With r2SCAN, we obtain for tetragonal CaIn6Ni4 (space group I-42m) a bulk modulus of 90 GPa.